aluminum nitride (AlN) (space group P6_3mc), (10-10) inversion domain boundary with the IDB* structure, ε⊥ = −3% (tension positive), energies as enthalpies at the resulting constant normal stress, period 28 Å by TASK on r2SCAN geometries (remark: not checked against measurements) -> theoretical band gap narrowing 0.101 eV, valence band edge relative to the perfect crystal's 0.089 eV, conduction band edge relative to the perfect crystal's -0.011 eV